First-principles data

A sheet of W3S4Se2 (+3% uniaxial strain along a shortest lattice vector, other dimensions held) was studied in GGA-PBEsol, where its mean distance to the nearest neighbour equals 2.423 Å, its height between the outermost atoms equals 3.270 Å, its shortest distance from W to its first shell of neighbours equals 2.385 Å and its longest distance from W to its first shell of neighbours equals 2.536 Å. Within GGA-PBE, AuGaSe2 (P3m1) is found to have a mean distance to the nearest neighbour of 2.513 Å, a lattice constant a of 4.258 Å, a lattice constant c of 6.797 Å and a mean distance from the Se site to its 4 nearest neighbours of 2.598 Å.